Calculated properties

1. TiW₃S₆Te₂ in #156: r2SCAN+rVV10 density of states within about 0.4 eV of the Fermi energy 0.172 states/eV per atom
2. V₃Se₂ in #139: rVV10 density of states within about 0.4 eV of the Fermi energy 0.824 states/eV per atom, frequency of the highest optical mode at Γ in the computed cell 348.7 cm^-1
3. Ti₂NiAl₈ in #123: HSEsol density of states within about 0.4 eV of the Fermi energy 0.361 states/eV per atom
4. o-MAX TiMo₂AlC₂: rev-vdW-DF2 density of states within about 0.4 eV of the Fermi energy 0.440 states/eV per atom
5. ordered HfGeSe₀.₂₅S₀.₇₅ in #107: r²SCAN (remark: doubtful) density of states within about 0.4 eV of the Fermi energy 0.089 states/eV per atom
6. NbMo3Pd8 in C2/m: PBEsol density of states within about 0.4 eV of the Fermi energy 0.628 states/eV per atom, Voigt–Reuss–Hill shear modulus 108.0 GPa, isotropic Young's modulus in the Voigt–Reuss–Hill (VRH) scheme 282.4 GPa, Poisson's ratio (Voigt–Reuss–Hill average) 0.307, longitudinal sound speed in the polycrystalline material 5.783 km s⁻¹, polycrystalline transverse sound velocity 3.052 km s⁻¹
7. Lu₂HfC₂ in #71: r²SCAN density of states within about 0.4 eV of the Fermi energy 0.357 states/eV per atom, frequency of the highest optical mode at Γ in the computed cell 614.9 cm^-1